Calculated properties

1. Ti3Te in Pm-3m, No. 221: WC (remark: doubtful) mean Fermi velocity 2.509 10⁵ m/s
2. Rh3Ni in Pm-3m: DFT-PBEsol (remark: doubtful) mean Fermi velocity 3.411 10⁵ m/s
3. TiPtNiZn in I-4m2: WC mean Fermi velocity 1.645 10⁵ m/s
4. Au2SnBi in P-6m2, No. 187: MS-PBEl (remark: doubtful) mean Fermi velocity 7.994 10⁵ m/s
5. Pd3Cu in Pm-3m, No. 221: SOGGA (remark: doubtful) mean Fermi velocity 3.262 10⁵ m/s
6. LuLaO2 in R-3m, No. 166: r²SCAN+D4 (remark: doubtful) mean Fermi velocity 4.764 10⁵ m/s
7. HfZr2Ag in P4/mmm, No. 123: DFT (LDA) (remark: doubtful) mean Fermi velocity 2.583 10⁵ m/s
8. Sc2RuCo in P4/mmm, No. 123: HISS (remark: doubtful) mean Fermi velocity 7.979 10⁵ m/s
9. L10 AuCu: DFT-HSE06 (remark: doubtful) mean Fermi velocity 13.53 10⁵ m/s
10. InSn2 in I4/mmm, No. 139: DFT-HSE06 (remark: doubtful) mean Fermi velocity 11.87 10⁵ m/s
11. Sc2PdAu in P4/mmm, No. 123: DFT-PBEsol mean Fermi velocity 5.167 10⁵ m/s, elastic constant C11 120.8 GPa, elastic constant C12 128.4 GPa, elastic constant C13 111.3 GPa, elastic constant C33 140.3 GPa, elastic constant C44 44.13 GPa
12. TiVCrMn in P4mm, No. 99: HSE12s mean Fermi velocity 4.465 10⁵ m/s